According to r²SCAN+U, GaVO4 (P3121) has an elastic shear modulus of 15 GPa and a Young's modulus of 34 GPa. At the r²SCAN level, orthorhombic RhPt5Cu2Al2 (Amm2, orthorhombic) shows an elastic shear modulus of 69 GPa and a Young's modulus of 189 GPa. At the r²SCAN+rVV10 level, SnSi9 (P21) shows an elastic shear modulus of 61 GPa and a Young's modulus of 150 GPa. According to r²SCAN+rVV10, tetragonal BaLaH2OI (P4/nmm, tetragonal) has an elastic shear modulus of 23 GPa and a Young's modulus of 57 GPa. According to r²SCAN+rVV10, tetragonal Cd2SeS (I4_1/amd, tetragonal) has an elastic shear modulus of 38 GPa and a Young's modulus of 98 GPa. According to r²SCAN, ZnPt3O7 (R-3) has an elastic shear modulus of 50 GPa and a Young's modulus of 130 GPa. At the r²SCAN level, orthorhombic CaCu2O4 (Fmmm, orthorhombic) shows an elastic shear modulus of 33 GPa and a Young's modulus of 88 GPa. According to r²SCAN, orthorhombic Al4CO4 (Cmc2_1, orthorhombic) has an elastic shear modulus of 73 GPa and a Young's modulus of 186 GPa. According to r²SCAN, triclinic V5O12 (P-1, triclinic) has an elastic shear modulus of 26 GPa and a Young's modulus of 66 GPa. According to r²SCAN, tetragonal Ta5ReSi2 (P-4m2, tetragonal) has an elastic shear modulus of 130 GPa and a Young's modulus of 329 GPa. According to r²SCAN+U, tetragonal NiFe2O4 (P4_122, tetragonal) has an elastic shear modulus of 75 GPa and a Young's modulus of 201 GPa. Experiment gives NiFe2O4 (Fd-3m) a shear modulus of 73.4 GPa (polycrystal, 298 K) and a Young's modulus of 180 GPa. At the r²SCAN+rVV10 level, orthorhombic K6Li3Al3Sb2As4 (C222, orthorhombic) shows an elastic shear modulus of 20 GPa and a Young's modulus of 49 GPa.